| Crystal | Symmetry | System | Functional | Result |
|---|---|---|---|---|
| RuWO5 | I4mm | at 3 GPa | PET-OMat-S (machine-learned potential) | volume 17.0 Å^3/atom |
| CdHgO2 | P4/mmm | +1.5% biaxial strain in the (001) plane | PET-OMat-S (machine-learned potential) | strain energy per atom 1.903 meV per atom; mean in-plane stress σ∥ (positive = tensile) 1.382 GPa |
| MnTiO₄ | Cmmm | (100) in-plane biaxial strain of +0.8% | CHGNet 0.3.0 (machine-learned potential) | volume 10.4 Å^3/atom |
| NaYGe₂O₆ | P4/mmm | - | GGA-PBEsol | me* 0.22 m_e |
| LaFePtGe₂ | I4̄m2 | (001) in-plane biaxial strain of -3% | GGA-PBE | a-axis lattice constant 4.192 Å; cell length c 10.63 Å; ρ_calc 9.517 g cm⁻³; average nearest-neighbor distance 2.636 Å; d_min(Ge–first shell) 2.483 Å; longest Ge bond length in the first coordination shell 2.650 Å |
| CdZn2S3 | Imm2 | +1% biaxial strain in the (100) plane | GGA-PBE | strain energy per atom 1.422 meV per atom; mean in-plane stress σ∥ (positive = tensile) 1.171 GPa |
| HfNbCr₂Mo₄ | P4/mmm | - | r²SCAN | volume 15.3 Å^3/atom |
| Fe₂CoPt₅Ni₂ | P4mm | (100) in-plane biaxial strain of +1% | EAM (force field) | volume 12.9 Å^3/atom |